| compound | space group | case | functional | remark | result |
|---|---|---|---|---|---|
| cubic SrTiO3 | Pm-3m | -1.5% uniaxial strain along [111] | rigid-ion Morse (force field) | - | energy relative to the unstrained cell 2.611 meV/atom; uniaxial stress, positive in tension -4.630 GPa |
| HfZrTi2O8 | Pm | -2% uniaxial strain along [001] | GGA-PBEsol | - | energy relative to the unstrained cell 0.997 meV/atom; uniaxial stress, positive in tension -0.776 GPa |
| HgZn3S3Te | Cm | -1.5% uniaxial strain along [001] | MACE-MPA-0 (machine-learned potential) | - | energy relative to the unstrained cell 0.830 meV/atom; uniaxial stress, positive in tension -0.745 GPa |
| Se (selenium) | P3$_1$21, #152 | under biaxial strain of +1% in the (0001) plane | LDA | - | energy relative to the unstrained cell 0.400 meV/atom; mean in-plane stress, positive in tension 0.423 GPa |
| ordered InP$_{0.5}$Sb$_{0.5}$ | P3m1, #156 | uniaxial [0001] strain of +0.5% | SevenNet-l3i5 (machine-learned potential) | - | energy relative to the unstrained cell 0.165 meV/atom; uniaxial stress, positive in tension 0.331 GPa |
| FeNi$_3$ | R$\bar{3}$m, #166 | +2% axial strain along [11$\bar{2}$0] at fixed cross-section | EAM (force field) | - | energy relative to the unstrained cell 3.862 meV/atom; uniaxial stress, positive in tension 5.442 GPa |
| N$_2$NbTi | P4/mmm, #123 | uniaxial [100] strain of -1% | rVV10 | doubtful | energy relative to the unstrained cell 0.925 meV/atom |
| MgO$_3$Zn$_2$ | R3, #146 | under biaxial strain of +1.6% in the (0001) plane | rigid-ion Morse (force field) | - | energy relative to the unstrained cell 2.636 meV/atom; mean in-plane stress, positive in tension 2.101 GPa |
| Co5Cu3 | Fmm2 | -1.5% biaxial strain in the (010) plane, other dimensions held | GGA-PBEsol | doubtful | energy relative to the unstrained cell 7.943 meV/atom |
| Ruddlesden–Popper Li$_2$Nb$_2$O$_7$Sr | I4/mmm, #139 | under biaxial strain of +2% in the (001) plane | PBE+D2 | doubtful: it includes the strain energy of another functional's geometry | energy relative to the unstrained cell -0.187 meV/atom |
| Ge$_5$Si | P3m1, #156 | under biaxial strain of +0.75% in the (11$\bar{2}$0) plane | GGA-PBE | - | energy relative to the unstrained cell 1.233 meV/atom; mean in-plane stress, positive in tension 0.986 GPa |
| ordered MoS$_{1.5}$Te$_{0.5}$ | - | sheet, biaxial strain ε$_∥$ = -1.5% | GGA-PBEsol | - | energy relative to the unstrained cell 7.098 meV/atom; mean in-plane stress, positive in tension -2.449 N/m |
| InGaTe2 | I222 | +2% uniaxial strain along [100], other dimensions held | GGA-PBE | - | energy relative to the unstrained cell 1.816 meV/atom; uniaxial stress, positive in tension 1.068 GPa |
| w-boron nitride | P6$_3$mc, #186 | +1.12% [1$\bar{1}$00]/[11$\bar{2}$0] shear strain | GGA-PBEsol | - | energy relative to the unstrained cell 0.937 meV/atom; shear stress 4.533 GPa |
| Bi$_3$SbSe$_2$Te$_4$ | - | sheet, biaxial strain ε$_∥$ = -0.75% | GGA-PBEsol | - | energy relative to the unstrained cell 0.988 meV/atom; mean in-plane stress, positive in tension -0.598 N/m |
| MnP-type rhodium germanide | - | +2.4% [001]/[010] shear strain | PET-OMAD-S (machine-learned potential) | - | energy relative to the unstrained cell 1.724 meV/atom; shear stress 1.640 GPa |
| Cs$_2$I$_6$PbSn | Pmc2$_1$, #26 | under biaxial strain of +1.5% in the (001) plane, other dimensions fixed | LDA | - | energy relative to the unstrained cell 2.159 meV/atom; mean in-plane stress, positive in tension 0.555 GPa |
| CuNi$_2$ | I4/mmm, #139 | under biaxial strain of -1% in the (001) plane | MACE-MPA-0 (machine-learned potential) | - | energy relative to the unstrained cell 1.547 meV/atom; mean in-plane stress, positive in tension -2.271 GPa |
| Ca$_2$F$_6$Mg$_2$O | Pmmn, #59 | under biaxial strain of +1% in the (001) plane | MACE-MPA-0 (machine-learned potential) | - | energy relative to the unstrained cell 1.135 meV/atom; mean in-plane stress, positive in tension 1.375 GPa |
| cubic potassium hexabromostannate | - | under biaxial strain of -0.8% in the (001) plane | r²SCAN | - | energy relative to the unstrained cell 0.334 meV/atom; mean in-plane stress, positive in tension -0.172 GPa |
| Ge$_2$Si$_3$Sn | Imm2, #44 | under biaxial strain of +1% in the (001) plane | PET-OMat-S (machine-learned potential) | - | energy relative to the unstrained cell 1.530 meV/atom; mean in-plane stress, positive in tension 1.024 GPa |
| hcp Ru | P63/mmc | -1.2% biaxial strain in the (11-20) plane | MACE-MPA-0 (machine-learned potential) | - | energy relative to the unstrained cell 9.591 meV/atom; mean in-plane stress, positive in tension -9.424 GPa |
| ordered HgS$_{0.5}$Se$_{0.5}$ | P3m1, #156 | under biaxial strain of +1.2% in the (0001) plane | GGA-PBE | - | energy relative to the unstrained cell 2.064 meV/atom; mean in-plane stress, positive in tension 0.948 GPa |
| Hf2TiGeO8 | Cm | +1% biaxial strain in the (001) plane, other dimensions held | SevenNet-0 (machine-learned potential) | - | energy relative to the unstrained cell 2.940 meV/atom; mean in-plane stress, positive in tension 3.464 GPa |
| Sn4C3Ge | R3m | +0.8% biaxial strain in the (0001) plane | LDA | doubtful | energy relative to the unstrained cell 1.047 meV/atom |
| ordered CdSe$_{0.5}$Te$_{0.5}$ | R3m, #160 | under biaxial strain of +1% in the (0001) plane | GGA-PBE | - | energy relative to the unstrained cell 1.411 meV/atom; mean in-plane stress, positive in tension 0.682 GPa |
| CdHgSTe | R3m | -1.5% biaxial strain in the (0001) plane | Stillinger-Weber (force field) | - | energy relative to the unstrained cell 3.664 meV/atom; mean in-plane stress, positive in tension -1.347 GPa |
| BaSrTi$_2$O$_6$ (BST50) | Amm2, #38 | uniaxial [001] strain of -1.5% | PET-MAD-S 1.6 (machine-learned potential) | - | energy relative to the unstrained cell 1.060 meV/atom; uniaxial stress, positive in tension -1.943 GPa |
| WMoS3Se | - | sheet, +1.6% uniaxial strain in its plane, at right angles to a shortest lattice vector, other dimensions held | PET-OMAD-S (machine-learned potential) | - | energy relative to the unstrained cell 2.919 meV/atom; uniaxial stress, positive in tension 1.982 N/m |
| ordered Ge$_{0.125}$Si$_{0.875}$ | Pm, #6 | uniaxial [001] strain of -2.4% | GFN1-xTB (tight binding) | - | energy relative to the unstrained cell 5.055 meV/atom; uniaxial stress, positive in tension -3.002 GPa |
| GeMoSi | Cmcm, #63 | under biaxial strain of +1% in the (010) plane | PET-MAD-S 1.6 (machine-learned potential) | - | energy relative to the unstrained cell 3.871 meV/atom; mean in-plane stress, positive in tension 4.370 GPa |
| spinel ZnIn2O4 | Fd-3m | +2% uniaxial strain along [110] | GGA-PBEsol | - | energy relative to the unstrained cell 2.425 meV/atom; uniaxial stress, positive in tension 3.208 GPa |